Computed values

| compound | space group | case | functional | remark | result | observed |
|---|---|---|---|---|---|---|
| YScCr2O6 | R3 | - | r2SCAN with spin–orbit coupling | - | magnetic anisotropy constant -0.050 MJ/m³; magnetic anisotropy energy -0.017 meV per magnetic atom | - |
| AlPt₂Y₂ | Immm, orthorhombic | - | r2SCAN meta-GGA | - | field gradient Vzz (Pt) 29.3 ×10²¹ V/m²; field gradient's asymmetry (Pt) 0.54 | - |
| Tb on AlN(000-1) | - | - | r2SCAN meta-GGA | - | interface energy 0.06 J/m² | - |
| S₄SeSn₅ | C2/m, monoclinic | valence-band holes | r2SCAN with spin–orbit coupling | The undoped crystal's own electrons and holes change the coefficient by 10 μV/K or more up to 10¹⁹ per cm³ at 300 K, up to 10²⁰ at 600 K and up to 10²⁰ at 900 K, and the second set's often at heavier doping and lower temperature too. Those values, of which some even have their sign reversed, hang on the gap, and on giving electrons and holes the same relaxation time. r2SCAN usually makes a gap too narrow. HSE06 gives these bands a gap of 0.13 eV | highest power factor over relaxation time (600 K) 58 ×10¹⁰ W/(m K² s); highest power factor over relaxation time (900 K) 100 ×10¹⁰ W/(m K² s) | - |
| chalcopyrite copper indium diselenide | - | point defect Cu_In | HSE06 hybrid DFT | - | transition level above valence band (-1/-2) 0.67 eV; transition level below conduction band (-1/-2) 0.18 eV | - |
| SrY3Ir | P21/m | - | r2SCAN meta-GGA | - | quadrupole coupling size (Ir) 485 MHz; highest NQR line (Ir) 249 MHz | - |
| aluminum(111)/MgB-terminated aluminium diboride-type magnesium diboride (101̄4) stack | - | - | r2SCAN+rVV10 | - | contact angle 25 degrees | - |
| B₁₂MgSi₂ | Pnma, orthorhombic | CB electrons | r2SCAN with spin–orbit coupling | - | highest power factor over relaxation time (with a coefficient of at least 100 microvolt per K, 600 K) 21 ×10¹⁰ W/(m K² s) | - |
| VCo2Ni | R-3m | - | r2SCAN with spin–orbit coupling | - | orbital moments (spins along a, Ni) 0.012 μB | - |
| CrO₄Rh | I4₁md, tetragonal | - | r2SCAN meta-GGA | - | mean spins by Hirshfeld partitioning (Cr) 2.09 μB | - |
| tetradymite (Bi₂STe₂) | R3̄m, rhombohedral | valence-band holes | HSE06 with spin–orbit coupling | - | Seebeck coefficient at 900 K (doping 1e+18 per cm³) -37 μV/K; Seebeck coefficient at 900 K (doping 1e+19 per cm³) 75 μV/K | - |
| Au₂Sr | I4₁/amd, tetragonal | - | r2SCAN meta-GGA | - | quadrupole coupling size (Au) 402 MHz; highest NQR line (Au) 213 MHz | - |
| CaGaInIr | Cmc2₁, orthorhombic | - | r2SCAN meta-GGA | - | quadrupole coupling size (Ir) 189 MHz; highest NQR line (Ir) 94.7 MHz | - |
| AgCa₄Zn₂ | I4/mmm, tetragonal | - | r2SCAN meta-GGA | - | energy above hull 84 meV/atom; cohesive energy 2.18 eV/atom; states at Fermi level 0.62 per eV per atom; unenhanced Sommerfeld coefficient 10.22 mJ/(mol K²); density 3.35 g/cm³ | - |
| Bi₄Se₃Te₃ | Cm, monoclinic | valence-band holes | r2SCAN with spin–orbit coupling | The undoped crystal's own electrons and holes change the coefficient by 10 μV/K or more up to 10¹⁸ per cm³ at 300 K, up to 10¹⁹ at 600 K and up to 10²⁰ at 900 K, and the second set's often at heavier doping and lower temperature too. Those values, of which some even have their sign reversed, hang on the gap, and on giving electrons and holes the same relaxation time. r2SCAN usually makes a gap too narrow. HSE06 gives these bands a gap of 0.21 eV | Seebeck coefficient at 600 K (doping 1e+18 per cm³) 12 μV/K; Seebeck coefficient at 600 K (doping 1e+21 per cm³) 67 μV/K | - |
| EuRu2Si2 | I4/mmm | - | r2SCAN+U | - | Curie temperature 91 K; mean field temperature 97 K; Curie Weiss temperature 97 K; magnon bandwidth 9.7 meV | Curie-Weiss temperature = -63 K |